Simulation summary

Calculations on an O interstitial in m-hafnium oxide (net spin moment: 1 μB for charge +1, 0 μB for charge 0) with HISS (remark: one vibration describes it poorly; the host also self-traps holes; such barriers missed their lab check, and real ones can be far lower) yield a classical hole-capture energy barrier from the crossing of the configuration-coordinate curves, initial charge 0 of 0.02 eV and a Marcus-theory energy barrier to hole capture, initial charge 0 of 0.02 eV.